polar Pca2₁ phase of Hf0.5Zr0.5O2 with 6.25 cat.% Y and 6.25 cat.% Ta, (001) film, +2% biaxial strain, Hf14Zr14Y2Ta2O64 SQS cell, single domain, axis 1 = long axis, axis 3 ∥ P (fluorite reference) by PBEsol (remark: not checked against measurements) -> second-order elastic constant C11 234 GPa, second-order elastic constant C22 349 GPa, second-order elastic constant C33 335 GPa, second-order elastic constant C23 105 GPa, second-order elastic constant C13 68 GPa, second-order elastic constant C12 72 GPa
amorphous HfO2 film surface with an areal OH density of 6.7/nm², reaction O-H* + Ru(C6H6)(chd) → O-Ru(chd)(C6H6·H)* (Ru(C6H6)(chd) = (benzene)(1,3-cyclohexadiene)ruthenium), 1.19 nm² periodic slab, gas held at 10 Pa by transition-state theory on rev-vdW-DF2//r2SCAN+rVV10 (remark: this method missed its lab check on sticking probabilities; a lower path may exist; one patch of a glass that a learned potential made; the product can fall back, so it assumes a further step that takes 1 s; with estimated vibrations) -> log10 of the net rate per site in s⁻¹ at 150 °C, ignoring competing reactions -15.6, log10 of the net rate per site in s⁻¹ at 250 °C, ignoring competing reactions -15.5, log10 of the net rate per site in s⁻¹ at 350 °C, ignoring competing reactions -15.4, log10 of the net rate per site in s⁻¹ at 450 °C, ignoring competing reactions -15.3
the gas-phase silylation GeH4 + SiH4 → GeH3SiH3 + H2 by ωB97X-D3(BJ) -> new Ge–Si bond length in the first product 2.36 Å, Mayer bond order (MBO) of the newly formed Ge–Si bond in the first product 0.96, Hirshfeld atomic charge of germanium in product 1 0.17 e, internuclear distance R(H–H) of the bond created in the second product 0.76 Å, Mayer bond order of the new H-H bond in the second product 1.00
4H-SiC, F–vacancy complex (F_{C}–V_{C}), 4H polytype, charge 0, spin 1/2, on the quasi-cubic site of C and the quasi-cubic site of C, about C1 symmetry, nucleus: Si with 4 C at 1.85 to 1.90 Å, 2.9 Å from the atom with the most spin by r2SCAN on HSE06 geometries -> integrated spin magnetization in the atom's Voronoi volume 0.026 electrons